First-principles data

Q: What does B2GP-PLYP-D3(BJ)//ωB97X-D3(BJ) give for gaseous W(NtBu)(NMe2)⁻ (triplet, anion of: (tert-butylimido)(dimethylamido)tungsten) (remark: the singlet is spin-contaminated, so the true gap is probably about twice this; a ground state's spin is unsure)?
A: The electronic energy of the singlet state with respect to the triplet state is 0.25 eV.

Task: estimate the ωB97M-V//PBE0-D3(BJ) result for the gas-phase reaction cyclo[C(CH3)CH2CH2CH2CH2CH] → cyclo[C(CH3)CCHCH2CH2CH2] + H2 (remark: not checked against measurements).
Answer: molar reaction enthalpy at 298 K 295.7 kJ mol⁻¹

Task: estimate the ωB97M-V without VV10//ωB97X-D3(BJ) result for gaseous NiMe (name: methylnickel) (remark: not checked against measurements).
Answer: orientationally averaged static electronic polarizability 7.68 Å^3

Q: What does optB88-vdW on rev-vdW-DF2 geometries give for an ordered monolayer of the carboxylic acid C9H18O2 (R-COOH → RCOO* + ½ H2, R = octyl) on bare Ru(0001) (remark: not checked against measurements; a small difference, which magnifies errors)?
A: The grafting energy per additional molecule between grafting densities of 3.97 and 4.54 nm⁻² (negative = favourable) is -2.8 eV and the grafting energy per additional molecule between grafting densities of 4.54 and 5.29 nm⁻² (negative = favourable) is -1.7 eV.

Q: What does PBE0-D3(BJ)//ωB97X-D3(BJ) give for the gas-phase dissociation InMe2(nBu) → InMe2 + nBu (remark: not checked against measurements)?
A: The bond dissociation energy at 0 K is 2.42 eV.

Task: estimate the scalar-relativistic r2SCAN result for the strontium–rhodium neutral-atom pair in isolation (minimum-energy electronic state among those found).
Answer: highest occupied one-electron energy level at an internuclear separation of 0.7 Å -2.17 eV, highest occupied one-electron energy level at an internuclear separation of 0.8 Å -2.39 eV, highest occupied one-electron energy level at an internuclear separation of 0.9 Å -2.67 eV, highest occupied one-electron energy level at an internuclear separation of 1 Å -2.80 eV, highest occupied one-electron energy level at an internuclear separation of 1.1 Å -2.85 eV and highest occupied one-electron energy level at an internuclear separation of 1.2 Å -2.84 eV

Task: estimate the r2SCAN ΔSCF result for a S_O-S_O pair in alpha-quartz SiO2 (space group P3221) (charge +2, atom: O with 2 Si at 1.58 to 1.64 Å, 3.1 Å from the defect) (remark: such values missed their lab check).
Answer: ΔEB(O 1s) relative to the perfect crystal 2.04 eV, initial-state contribution to the O 1s core-level shift relative to the perfect crystal 2.25 eV and final-state relaxation contribution to the O 1s BE shift from the perfect-lattice value -0.21 eV

Q: What does HSE06 ΔSCF on r2SCAN+rVV10 geometries give for a surface Zn atom (bonded to 3 O, and to S of the adsorbate; 1.1 Å below the adsorbate-free surface's top heavy atom) beside reacted EtSH (split into C2H5S (on Zn) and H (on O)) on hydroxylated wurtzite ZnO(0001) (5.6 bridging OH/nm²) (adsorption density 0.92 nm⁻²) (remark: its lab check passed, but had no case like this; the slab has an unscreened polarization field; the slab's own field lowers the top's lines by roughly 0.2 eV against the substrate's; its calibration, in a metal, may not carry over; other products may be lower)?
A: The Zn 2p3/2 core-electron binding energy (CEBE) from the adsorbate-free substrate's vacuum level on a scale anchored to one measured line is 1024.52 eV.